First-principles data

| formula | system | method | remark | result |
|---|---|---|---|---|
| cleavage of adsorbed SiH$_2$Cl$_2$ to adsorbed SiHCl$_2$ plus adsorbed H on Ru/Si-terminated CsCl-type RuSi(110) precovered to 2.1 tmm per nm² | 0.97 nm² cell, tmm: trimethylenemethane | rev-vdW-DF2 | this method missed its lab check on clean surfaces' barriers; the surface itself rearranges; the layer rearranges into a higher form than its reference, and a lower one may exist; an adsorbed state may be short-lived; it may split as it lands | forward activation barrier from the adsorbed reactant 0.23 eV |
| reaction Ni(CH2CHCH2)(Cp)* → Ni(CH2CCH2)(Cp)* + H* on Ni-terminated δ-Ni2Si(100) (axes b < a < c) precovered with 22.9 Ni per nm² | in-plane cell area 1.05 nm² | optB88-vdW//rev-vdW-DF2 | the same calculation in rev-vdW-DF2 missed its lab check on clean surfaces' barriers; an adsorbate's ring lies on the surface, and has nearly left its metal; an adsorbed state may be short-lived; the program warned about an electronic state | forward activation barrier from the adsorbed reactant 1.11 eV |
| SiH$_3$CH$_3$* → CH$_3$* + SiH$_3$* step on a mixed Co/Si-terminated CoSi(100) slab carrying 3.4 co-adsorbed CH$_2$CHCH$_2$ per nm² | in-plane cell area 1.17 nm² | RPBE//rev-vdW-DF2 | the layer rearranges into a higher form than its reference, and a lower one may exist; the reactant is unbound in this method, so this means little | forward activation barrier from the adsorbed reactant 1.46 eV |
| surface reaction SiH$_2$Cl$_2$_ad → SiHCl$_2$_ad + H_ad on Si-terminated NiSi$_2$(111) in the presence of 15.6 coadsorbed Ni per nm² | in-plane cell area 1.15 nm² | rev-vdW-DF2 | this method missed its lab check on clean surfaces' barriers; an adsorbed state may be short-lived; it may split as it lands; the top lies below the separated reactants or products | forward activation barrier from the adsorbed reactant 0.08 eV |
| dissociation of adsorbed BH$_3$ to adsorbed BH$_2$ and H on Mo(321) with 1.8 preadsorbed acetylacetonate ligands per nm² | 1.67 nm² cell, acac: acetylacetonate | r2SCAN+rVV10//rev-vdW-DF2 | the same calculation in rev-vdW-DF2 missed its lab check on clean surfaces' barriers; the layer has a lower arrangement that the search missed | forward activation barrier from the adsorbed reactant 0.04 eV; activation energy of the reverse reaction from the separately adsorbed products 0.87 eV |
| reaction Ti(CH3)(NH2)Cp2* → Ti(NH2)Cp2* + CH3* on N/Ti-terminated TiN(100) | - | optB88-vdW//rev-vdW-DF2 | the same calculation in rev-vdW-DF2 missed its lab check; only an estimate, as no saddle converged | forward activation barrier from the adsorbed reactant 0.40 eV |
| dissociation of adsorbed AlH(CH$_3$)$_2$ into adsorbed AlH(CH$_3$) and CH$_3$ on I-precovered, Al-terminated θ-CuAl$_2$(001) (6.8 I/nm²) | in-plane cell area 1.46 nm² | rev-vdW-DF2 | this method missed its lab check on clean surfaces' barriers; the surface itself rearranges; an adsorbed state may be short-lived | forward activation barrier from the adsorbed reactant 0.96 eV |
| step with initial state cyclo[CCCHCHCH]* and final state CCHCHCHC* on Rh (100) | - | optB88-vdW//rev-vdW-DF2 | the same calculation in rev-vdW-DF2 missed its lab check | forward activation barrier from the adsorbed reactant 0.83 eV |
| I2* → 2 I* on Ni/Si-terminated NiSi(111) with 13.0 O atoms per nm² preadsorbed | in-plane cell area 1.16 nm² | r2SCAN+rVV10//rev-vdW-DF2 | the same calculation in rev-vdW-DF2 missed its lab check on clean surfaces' barriers; the surface itself rearranges; the layer rearranges into a lower form than its reference; an adsorbed state may be short-lived; the layer has a lower arrangement that the search missed; counts from the reactant's rearranged layer; the top may be too high, as its layer is in a higher form than the reactant's; may include a further rebuilding of the surface; only an estimate, as no saddle converged; the top lies below the separated reactants or products | forward activation barrier from the adsorbed reactant -0.18 eV |
| the reaction Si3H8* → SiH3SiH2SiH2* + H* on Si-terminated TaSi2(10-12) precovered with 9.2 Cl per nm² | 1.53 nm² cell | optB88-vdW//rev-vdW-DF2 | the same calculation in rev-vdW-DF2 missed its lab check on clean surfaces' barriers; the surface itself rearranges; an adsorbed state may be short-lived; it may split as it lands; the layer has a lower arrangement that the search missed; the layer rearranges into a higher form than its reference, and a lower one may exist; may include a further rebuilding of the surface; the layer is metastable; getting through the layer probably has a higher barrier | forward activation barrier from the adsorbed reactant 1.12 eV |
| Pt(CH$_3$)$_2$(CO)* → Pt(CH$_3$)$_2$* + CO* on Pt(111) | - | r2SCAN+rVV10//rev-vdW-DF2 | the same calculation in rev-vdW-DF2 missed its lab check | forward activation barrier from the adsorbed reactant 0.19 eV |
| dissociation of adsorbed CH$_3$N(CH$_2$)CH$_2$CH$_2$N(CH$_3$)CH$_3$ into adsorbed CH$_3$N(CH$_3$)CH$_2$CH$_2$N(CH$_2$)CH$_2$ and H on the Co/Si-terminated CoSi$_2$(110) surface | - | RPBE//rev-vdW-DF2 | the barrier may be too low, as DFT didn't follow the whole path | forward activation barrier from the adsorbed reactant 1.17 eV |
| elementary step CCHCHCC* → CHCHCC* + C* on RuAl(110) with mixed Al/Ru termination | - | rev-vdW-DF2 | this method missed its lab check | forward activation barrier from the adsorbed reactant 1.41 eV |
| Cl elimination from adsorbed cyclo[CH(SiCl$_3$)CHCHCHCH] to cyclo[CH(SiCl$_2$)CHCHCHCH]* and Cl* on the ZrSi$_2$(021) surface terminated by Si (axes c < a < b) | - | optB88-vdW//rev-vdW-DF2 | the same calculation in rev-vdW-DF2 missed its lab check; DFT didn't follow the whole path | forward activation barrier from the adsorbed reactant 1.25 eV; E$_a$,app (from the gas-phase reactant) -0.27 eV |
| decomposition of surface-bound IrH(PF$_3$)$_4$ to surface-bound Ir(PF$_3$)$_4$ and H on Ir(111) with 5.6 coadsorbed CO per nm² | in-plane cell area 1.61 nm² | RPBE//rev-vdW-DF2 | an adsorbed state may be short-lived; the barrier may be too high, as the path starts above the reactants' lowest state; the reactant is unbound in this method, so this means little | forward activation barrier from the adsorbed reactant 2.88 eV |
| Rh(CH$_2$CHCH$_2$)(CO)$_2$* → Rh(CH$_2$CHCH)(CO)$_2$* + H* step on a RhSi(011) surface (MnP type, b < a < c) terminated by Si and precovered with 12.6 Si atoms per nm² | in-plane cell area 1.58 nm² | r2SCAN+rVV10//rev-vdW-DF2 | the same calculation in rev-vdW-DF2 missed its lab check on clean surfaces' barriers; an adsorbed state may be short-lived; the surface itself rearranges; the search may have missed a lower arrangement of the layer | forward activation barrier from the adsorbed reactant 1.16 eV |
| dissociation of adsorbed SiH$_3$Cl into adsorbed SiH$_3$ and adsorbed Cl on the Si-terminated (011) surface of PtSi (b < a < c setting) precovered with 5.1 F per nm² | in-plane cell area 1.58 nm² | r2SCAN+rVV10//rev-vdW-DF2 | the same calculation in rev-vdW-DF2 missed its lab check on clean surfaces' barriers | forward activation barrier from the adsorbed reactant 1.46 eV; E$_a$,app (from the gas-phase reactant) 1.05 eV; transition-state energy relative to that on the clean surface, both referenced to the gas phase 0.97 eV |
| the reaction cyclo[C(CHCH2)CHCHCHCH]* → cyclo[C(CHCH2)CCHCHCH]* + H* on Al-terminated NiAl(100) | - | optB88-vdW//rev-vdW-DF2 | the same calculation in rev-vdW-DF2 missed its lab check | forward activation barrier from the adsorbed reactant 2.01 eV |
| reaction Ru(chd)(CO)3* → Ru(cyclo[CH2CHCHCHCHCH])(CO)3* + H* on Ru(10-15) | chd: 1,3-cyclohexadiene | rev-vdW-DF2 | this method missed its lab check; the barrier may be far too high, as the path may not begin at the reactant's lowest pose; it probably has a faster way to split | forward activation barrier from the adsorbed reactant 1.16 eV |
| surface reaction WOCl$_4$* → WOCl$_3$* + Cl* on silicon-terminated tetragonal WSi$_2$(112) precovered with 3.2 N(CH$_3$)$_2$/nm² | in-plane cell area 1.24 nm² | optB88-vdW//rev-vdW-DF2 | the same calculation in rev-vdW-DF2 missed its lab check on clean surfaces' barriers; the layer rearranges into a higher form than its reference, and a lower one may exist | forward activation barrier from the adsorbed reactant 1.02 eV |
| AlBr$_2$Cl* → AlBrCl* + Br* over the clean Al-terminated D023-ZrAl$_3$(110) surface | - | optB88-vdW//rev-vdW-DF2 | the same calculation in rev-vdW-DF2 missed its lab check | forward activation barrier from the adsorbed reactant 0.07 eV; E$_a$,app (from the gas-phase reactant) -2.23 eV |
| the reaction Ti(N(CH3)2)2Cl2* → Ti(N(CH3)2)Cl2* + N(CH3)2* on Si-terminated C49-TiSi2(021) (axes a < c < b) | - | rev-vdW-DF2 | this method missed its lab check | forward activation barrier from the adsorbed reactant 0.43 eV; E$_a$,app (from the gas-phase reactant) -1.26 eV |
| reaction Mo(cyclo[CCHCHCHCH])* → Mo* + cyclo[CCHCHCHCH]* on Si-terminated hexagonal MoSi2(10-11) | - | rev-vdW-DF2 | this method missed its lab check; DFT didn't follow the whole path | forward activation barrier from the adsorbed reactant 2.15 eV |
| reaction Cu(CH3C(O)CHC(CH2)O)(acac)* → Cu(acac)* + CH3C(O)CHC(CH2)O* on Al/Cu-terminated η2-CuAl(001) (axes b < c < a) | acac: acetylacetonate | rev-vdW-DF2 | this method missed its lab check | forward activation barrier from the adsorbed reactant 1.26 eV |
| reaction Sc(CH3C(O)CHC(CH2)O)(acac)* → Sc(acac)* + CH3C(O)CHC(CH2)O* on Sc/Si-terminated ScSi(010) (axes c < a < b) | acac: acetylacetonate | RPBE//rev-vdW-DF2 | only an estimate, as no saddle converged | forward activation barrier from the adsorbed reactant 2.55 eV |
| reaction NH* → H* + N* on Al/Co-terminated CoAl(110) precovered with 6.6 AlCl per nm² | in-plane cell area 0.91 nm² | r2SCAN+rVV10//rev-vdW-DF2 | the same calculation in rev-vdW-DF2 missed its lab check on clean surfaces' barriers; the barrier may be too high, as the path starts above the reactants' lowest state; the layer rearranges into a higher form than its reference, and a lower one may exist; the slab's lower magnetic state isn't used | forward activation barrier from the adsorbed reactant 1.80 eV; activation energy of the reverse reaction from the separately adsorbed products 1.71 eV; transition-state energy relative to that on the clean surface, both referenced to the gas phase 0.63 eV |
| the reaction Al(CH3)3* → Al(CH3)2* + CH3* on Al/Sc-terminated Al3Sc(111) precovered with 4.3 N(CH3)2 per nm² | 1.16 nm² cell | optB88-vdW//rev-vdW-DF2 | the same calculation in rev-vdW-DF2 missed its lab check on clean surfaces' barriers; the surface itself rearranges; the saddle has no imaginary mode on a rigid slab; the layer rearranges into a higher form than its reference, and a lower one may exist; the barrier may be too low, as DFT didn't follow the whole path | forward activation barrier from the adsorbed reactant 1.31 eV |
| elementary step MoO$_2$Br$_2$* → MoOBr$_2$* + O* on Mo$_3$Si(110) (Si termination) with N(CH$_3$)$_2$ pre-adsorbed at 3.7 per nm² | in-plane cell area 1.35 nm² | rev-vdW-DF2 | this method missed its lab check on clean surfaces' barriers; the layer rearranges into a higher form than its reference, and a lower one may exist; the search may have missed a lower arrangement of the layer | forward activation barrier from the adsorbed reactant 0.58 eV; E$_a$,app (from the gas-phase reactant) -2.05 eV; transition-state energy relative to that on the clean surface, both referenced to the gas phase 0.56 eV |
| *SiHBr$_2$ → *SiHBr + *Br over W(110) | - | optB88-vdW//rev-vdW-DF2 | the same calculation in rev-vdW-DF2 missed its lab check | forward activation barrier from the adsorbed reactant 0.00 eV |
| surface decomposition of MoOBr$_4$* to MoOBr$_3$* + Br* on the Si termination of Mo$_5$Si$_3$(110) | - | RPBE//rev-vdW-DF2 | - | forward activation barrier from the adsorbed reactant 0.06 eV; E$_a$,app (from the gas-phase reactant) -1.77 eV |
| the reaction Al(CH3)I* → Al(CH3)* + I* on Cu(111) | - | optB88-vdW//rev-vdW-DF2 | the same calculation in rev-vdW-DF2 missed its lab check; a bond is so stretched that an adsorbate may be little more than its pieces | forward activation barrier from the adsorbed reactant 0.06 eV |